CsNiI3 (space group P63/mmc)
functional: r2SCAN+rVV10
remark: not the ground state
net magnetic moment μ: 0.4 μ_B/atom